DFT results

* Na2Li4Ti4Te9 (P3m1): DFT (r2SCAN) (remark: the magnetic order is undecided) largest atomic magnetic moment 1.14 Bohr magnetons, μ0M 0.10 T, absolute DOS spin polarization at EF 88 %, ferromagnetic stabilization energy relative to the lowest competing magnetic order 0.0 meV per magnetic atom
* Ag2HgZnCl4 (I-42m): DD-r2SCANH with spin-orbit coupling calculated electronic band gap 3.53 eV
* Lu2Mn3Ru (P6_3/mmc): DFT (r2SCAN) bulk modulus B0 82 GPa
* SrV3NSe4 (P-1): DFT (r2SCAN) heat of formation -1.30 eV atom⁻¹